First-principles data

(11-20) ScGaO3 surface (space group No. 161), 10.3 Å film / DFT-LDA / conduction band minimum below the vacuum level 4.0 eV
BaSrHf2Pt4Bi4 (space group No. 160) / PET-MAD-S 1.6 (machine-learned potential) / cell volume per atom 27 Å³/atom
(001) GaAlS3 surface (space group No. 12), 20.3 Å film / PBE+D3 / conduction band minimum below the vacuum level 4.9 eV
ordered Sb2Se0.5Te2.5 (space group No. 12), 2D form, 2 layers / r2SCAN+rVV10 / ionization potential 4.9 eV
AlInGa6As8 (space group Pm) / DFT-LDA / cell volume per atom 23 Å³/atom
CsRbI2 (space group R-3m), neutral Rb vacancy, 28-atom cell, from the pure elements / DFT (PBE) / formation enthalpy 4.2 eV
(001) α-cristobalite SiO2 surface, 5.3 Å film / DFT (PBE) (remark: doubtful: it includes the strain energy of another functional's geometry) / specific surface energy 1.9 J/m2 [experimental value: SiO2 (phase not stated): mean surface energy 0.2577 J/m² (powder, filler surface in air, sum of dispersion and polar components, gravimetric wetting measurement)]
Co3NiSi8 (space group Pm-3m), neutral Co vacancy, 24-atom cell / DFT (PBE) / D(E) averaged from about 0.4 eV below to about 0.4 eV above EF 0.284 states/eV per atom
W2Mo2TeSe7, sheet / DFT (PBEsol) / ΔE_mix vs. isostructural 2D WMoTe4 and 2D WMoSe4 -6.845 meV per atom
(100) Li3PS4 surface (space group No. 121), 11.1 Å film / PW91 / calculated E_gap 2.3 eV
Al12As9Sb2P (space group No. 6) / DFT (PBE) / average nearest-neighbor distance around Sb (CN = 4) 2.634 Å / average nearest-neighbor distance around P (CN = 4) 2.424 Å
CoFe2 (space group No. 65) / DFT-LDA / lattice parameter a 3.914 Å / length of lattice vector b 11.76 Å / lattice parameter c 2.766 Å / crystal density 8.901 g/cm³ / avg. NN distance rNN 2.396 Å / minimum nearest-neighbour distance 2.396 Å